First-principles data

Calculations on ZnSr in No. 166 with DFT (PBEsol) yield a volume of 33 Å³/atom.
Calculations on In3ScO6 in No. 146 with r2SCAN+rVV10 yield a calculated band gap of 2.8 eV.
Calculations on V3MoTi4C4 in No. 160 with PET-OMAD-S (machine-learned potential) (remark: without LO-TO splitting) yield a highest zone-center phonon frequency of 732 cm-1.
With DFT (PBEsol), we obtain for CaS2 in C2/c (remark: without LO-TO splitting) a highest zone-center phonon frequency of 410 cm-1.
Calculations on CuKH2 in No. 12 with DFT (r2SCAN) yield a volume of 16 Å³/atom.
With DFT (r2SCAN), we obtain for HgCaCl2 in No. 166 a density of 3.929 g/cm³, a mean distance to the nearest neighbour of 3.045 Å, a lattice constant a of 4.057 Å, a lattice constant c of 27.71 Å and a mean distance from the Cl site to its 3 nearest neighbours of 2.739 Å.
With DFT (r2SCAN), we obtain for In5Al7Ru4 in No. 8 a formation energy of -0.4 eV/atom.
With r2SCAN+rVV10, we obtain for In4KI5 in No. 87 a formation energy of -0.9 eV/atom.
With hybrid DFT (HSE06), we obtain for Mg2Sc2Au2AgZn in P-4m2 a density of states within about 0.2 eV of the Fermi level of 0.462 states/eV per atom.
Calculations on CaCu2SiSe4 in No. 121 with DFT (PBEsol) yield a hole mass (harmonic mean over directions) of 0.664 m_e, a shear modulus (Hill average) of 9.51 GPa, a Young's modulus (Hill average) of 27.01 GPa, an elastic constant C11 of 89.23 GPa and an elastic constant C12 of 67.94 GPa.
With DFT (PBEsol), we obtain for NbCuSn in P63/mmc (remark: without LO-TO splitting) a highest zone-center phonon frequency of 216 cm-1.
Calculations on ZrTiGe in No. 129 with r2SCAN+rVV10 yield a formation energy of -0.5 eV/atom.
Calculations on Pd2YLa in No. 38 with DFT (r2SCAN) yield a phonon-limited resistivity at 300 K of 23 μΩ cm.
Calculations on Zn3HgS3Te in No. 156 with hybrid DFT (HSE06) (remark: doubtful: the run may have ended in a false, metastable or unconverged electronic or spin state) yield a calculated band gap of 0.3 eV.
Calculations on Cr3VZr4Ge4 in No. 12 with DFT (r2SCAN) (remark: doubtful: two programs disagree under PBEsol) yield a largest spin moment on one atom of 3.171 μB.
Calculations on Al8LaMg3 in No. 156 with DFT (r2SCAN) yield a phonon-limited resistivity at 300 K of 22 μΩ cm.
Calculations on PbLi2GeS3Se in No. 8 with optB88-vdW yield a volume of 23 Å³/atom.
With DFT (PBEsol), we obtain for SnSi6C in No. 111 (under biaxial strain of +2.4% in the (001) plane, other dimensions fixed) an energy relative to the unstrained cell of 14.02 meV/atom and a mean in-plane stress, positive in tension of 4.885 GPa.
Calculations on Ca2CuO3 in Immm (-1% uniaxial strain along [100]) with mTASK yield a density of states within about 0.2 eV of the Fermi level of 0.106 states/eV per atom.
With PET-OMAD-S+D3(BJ) (machine-learned potential), we obtain for Zn4CdSeTe4 in No. 160 a volume of 27 Å³/atom.
Calculations on AlPt3 in No. 225 with SCAN yield a volume of 15 Å³/atom.
Calculations on PtPdK4H4 in No. 65 with DFT (PBEsol) yield a lowest optical phonon at the zone centre (negative if imaginary) of 35.74 cm⁻¹.
With hybrid DFT (HSE06), we obtain for L12 Pd3Au in No. 221 (remark: without LO-TO splitting) a highest zone-center phonon frequency of 200 cm-1.
With revTPSS, we obtain for Al6ZrHf2 in No. 191 a density of states within about 0.2 eV of the Fermi level of 0.458 states/eV per atom.